Simulation summary

[r2SCAN meta-GGA] Pd2AuGa (P4/mmm): mean imaginary part of the interband dielectric function from 800 to 2500 nm = 43